Calculated properties

r2SCAN predicts that the neutral point defect Sc_Pd (10-fold site) in Pd5SbSc [P4/mmm, #123] (cell size N_atoms = 28) has a near-Fermi-level density of states (DOS, window half-width ≈ 0.4 eV) of 0.286 states/eV per atom.
LDA gives a (110)-oriented surface of bcc Fe [Im-3m, #229] (thickness t = 7.9 Å) a net magnetic moment μ of 2.12 Bohr magnetons per atom.
HISS gives a (010)-oriented surface of Pd5Se [C2/m, #12] (thickness t = 8.7 Å) a near-Fermi-level density of states (DOS, window half-width ≈ 0.2 eV) of 0.471 states/eV per atom.
GAM gives a (100)-oriented surface of Hg3Se4Zn [I-42m, #121] (thickness t = 12.0 Å) a valence band maximum below the vacuum level of 5.80 eV.
HSE06 gives Ta3V8Zr [P3m1, #156] a near-Fermi-level density of states (DOS, window half-width ≈ 0.4 eV) of 0.936 states/eV per atom.
HISS gives the (100) surface of BaLaNO [Pca21] (3.7 Å film) a theoretical E_g (direct) of 1.565 eV.
HSE06 gives the neutral point defect H_i in Mo2NbO10V [P4mm, #99] (supercell size: 28 atoms, reference: pure elements) (remark: doubtful: it includes the strain energy of another functional's geometry) a formation energy E_f of 1.32 eV.
HSE06 gives BaCa3Pd [P6_3/mmc, #194] (remark: doubtful) a near-Fermi-level density of states (DOS, window half-width ≈ 0.2 eV) of 0.703 states/eV per atom.
r2SCAN+D3(BJ) gives CuAgCl8 [C2] (remark: doubtful: the cell and its end members may not have kept one structure) a mixing energy relative to AgCl4 and CuCl4 in the C2/m structure of 24.63 meV per atom.
LDA predicts that ZrTiVN3 [P3m1] has a near-Fermi-level density of states (DOS, window half-width ≈ 0.4 eV) of 0.555 states/eV per atom.
HSE06 predicts that the point defect Mn_Ru in Mo2RuV3 [P4/mmm, #123] (1 in every 4 substituted) has a near-Fermi-level density of states (DOS, window half-width ≈ 0.4 eV) of 0.455 states/eV per atom.
rMS-RPBEl gives the neutral point defect v_Mo in Fe4MoPt [F-43m, #216] (supercell size: 24 atoms, reference: pure elements) (remark: doubtful: it includes the strain energy of another functional's geometry) a formation energy E_f of 2.92 eV.
B3LYP gives OsP12Ru2 [P1, #1] an optical transition energy (median) of 5.604 eV.
r2SCAN gives NaNbO7ScV [P1, #1] a formation energy per atom of -2.97 eV/atom.
BEEF-vdW predicts that Hf6CoIn2 [P-62m] has a formation energy per atom of -0.18 eV/atom.
r2SCAN predicts that the (001) surface of TlMnCl3 [Pnma] (14.4 Å film) has a maximum local spin moment of 4.534 μ_B.
HSE12 gives HfZrAg [P4/nmm] a near-Fermi-level density of states (DOS, window half-width ≈ 0.4 eV) of 0.672 states/eV per atom.
LDA predicts that As substituting for S in Be2STe [I-42d] (1 in 8) has a theoretical width of the largest electronic gap close to E_F of 1.615 eV and a theoretical highest occupied to lowest unoccupied eigenvalue gap of 0.000 eV.
r2SCAN+rVV10 gives a 2D form of MoTe4W [Cmm2, #35] (1L) a m_e* of 0.40 m_e.
r2SCAN+rVV10 gives ZrTiSeTe3 [Pm] a lattice constant a of 6.606 Å, a lattice parameter b of 3.820 Å, a c of 6.647 Å and a lattice angle β of the conventional cell of 90.06 degrees.
PET-OMat-S (machine-learned potential) predicts that ClI2Li3 [Imm2, #44] has a lowest zone-centre optic mode frequency (negative when imaginary) of 44.26 cm^-1.
mBEEF gives the point defect S_N in MoNNa5O4 [Cmcm, #63] (1 in every 4 substituted) (remark: doubtful: differences from other cells or methods may come from unequal k-meshes, smearings or other settings) a maximum local spin moment of 0.759 μ_B.
PBEsol gives the (100) surface of BaMgAg [P4/nmm] (4.7 Å film) a specific surface energy of 0.53 J/m^2.
r2SCAN predicts that the point defect O_N (site 2 of 2) in NTa2 [P-31m, #162] (11.1% O doping) has a lattice constant a of 5.289 Å, a c of 4.961 Å, a ⟨d⟩ from the doped site to its 6 NNs of 2.173 Å and a volumetric strain based on volume per atom of 0.168 %.
PBEsol gives the point defect As_Ti (site 2 of 2) in D024 Pd3Ti (25% As doping) a near-Fermi-level density of states (DOS, window half-width ≈ 0.4 eV) of 0.528 states/eV per atom.
r2SCAN+D4 gives the neutral point defect v_Rb in CsHgRbTe [F-43m, #216] (cell size N_atoms = 32) a cell spin magnetic moment of 1 μ_B and a maximum local spin moment of 0.201 μ_B.
LDA predicts that AlPd2SbTi2 [I-42d, #122] has a theoretical E_g (direct) of 0.586 eV.
PBEsol gives P substituting for O in MgHOF [Pnma] (1 in 8) a substitution energy of 7.16 eV.
PET-OMat-S (machine-learned potential) predicts that Cd2S2SeSn [P3m1, #156] has a bulk modulus B of 58 GPa.
HSE06 gives a neutral Si-on-W antisite in WMoSiGe3 [Amm2] (36-atom cell, from the pure elements) (remark: doubtful: it includes the strain energy of another functional's geometry) a formation energy E_f of 4.76 eV.
r2SCAN gives a neutral Mo vacancy in MoPt6Pd [P4/mmm] (32-atom cell) a near-Fermi-level density of states (DOS, window half-width ≈ 0.4 eV) of 1.010 states/eV per atom.
PBEsol gives a (001)-oriented surface of Al2BaPt [Cmcm, #63] (thickness t = 11.0 Å) a near-Fermi-level density of states (DOS, window half-width ≈ 0.2 eV) of 0.695 states/eV per atom.